Crystal, Space group, Method, Bulk modulus [GPa], experimental value
NaScZn4P4, #10, DFT (r2SCAN), 77, -
ordered Ga0.5Al0.5Sb, #115, DFT (PBE), 47, -
In3PAs2, #119, GFN1-xTB (tight binding), 57, -
ordered Ge0.75Sn0.25, #115, PET-OMAD-S (machine-learned potential), 54, -
zinc-blende hafnium carbide, -, DFT-LDA, 173, HfC (Fm-3m): bulk modulus 241 GPa (298 K)
rock-salt yttrium bismuthide, -, DFT (PBEsol), 60, -
In2GaBSb4, #160, PET-OMat-S (machine-learned potential), 45, -
BaSrHf2O6, P4/mmm, DFT (PBEsol), 174, -